First-principles data

CoPdZr4 [#123] was studied in HSE06, where its lowest optical phonon at the zone centre (negative if imaginary) equals 80.60 cm⁻¹.
Si6TaZr2 [#21] was studied in vdW-DF2, where its volume equals 17.0 Å³ per atom.
BiGaSeTe [#8] was studied in MACE-MPA-0 (machine-learned potential), where its bulk modulus equals 27 GPa.
Within rVV10, Cl2F2Mo [#13] (pressurized to 4.5 GPa) is found to have a calculated band gap of 0.00 eV.
Within BEEF-vdW, Ag5CuLa4Pt2 [#42] is found to have a formation energy of -0.50 eV per atom.
CdHg2SeTe2 [#156] was studied in PBEsol, where its shear modulus (Hill average) equals 13.75 GPa, its Young's modulus (Hill average) equals 37.35 GPa, its elastic constant C11 equals 66.71 GPa, its elastic constant C12 equals 34.54 GPa, its elastic constant C13 equals 30.40 GPa and its elastic constant C33 equals 71.70 GPa.
Cl6CsLi4Rb [#12] was studied in PBEsol+D3(BJ), where its calculated band gap equals 5.09 eV.
Within PBEsol, MnGa2Sn6 [P-62m] (remark: not the ground state) is found to have a lowest optical phonon at the zone centre (negative if imaginary) of 41.41 cm⁻¹.
Be3HgTe4 [#215] (-1.5% (110) biaxial strain) was studied in LDA (remark: doubtful), where its static dielectric constant equals 11.2.
Within PET-MAD-S 1.6 (machine-learned potential), CuMgZnAlS4 [I-4] is found to have a volume of 19.7 Å³ per atom.
Within PBEsol, AlInMgTe4 [#82] is found to have a formation energy of -0.48 eV per atom.
AgBaCaIrN [#74] (+1% (001) biaxial strain) was studied in HSE06, where its lowest optical phonon at the zone centre (negative if imaginary) equals 19.48 cm⁻¹.